Computed values

La3NbO7 (Cmcm), Ir substituting for Nb, 1 in 4 by PBE0 (remark: doubtful) -> calculated largest E_g near the Fermi energy 2.094 eV [experiment: undoped La3NbO7 (phase not stated): band gap = 3.9 eV (powder)]
double perovskite strontium aluminum tantalate (Fm-3m, cubic), substitutional Cd on the Ta site, 1 in every 4 substituted by DFT-HSE06 -> calculated largest E_g near the Fermi energy 4.106 eV, calculated highest occupied to lowest unoccupied eigenvalue gap 0.000 eV, net spin magnetisation per cell 3 Bohr magnetons, largest atomic spin magnetic moment 0.381 Bohr magnetons